DFT results

1. threefold-coordinated Si atom with one dangling bond and three O neighbours, near the interface between SiO2 and Si(110), 4.3 Å into the amorphous SiO2 from interface 2, total charge 0, reaction: Si• + H2O → Si-OH + H: HSE06 (remark: one path at one site in one model; an end point may not be fully relaxed; not checked against measurements) energy of the final state relative to the neutral dangling bond alone and H2O in the gas -0.33 eV
2. a Si dangling bond (backed by three C) near the interface of SiO2 on 4H-SiC(1-100), 0.2 Å into the 4H-SiC from interface 1, total charge 0, reaction: Si• + H2O → Si-OH + H: LC-ωPBE (remark: one path at one site in one model; the products have a lower arrangement; not checked against measurements) energy of the final state relative to the neutral dangling bond alone and H2O in the gas 0.28 eV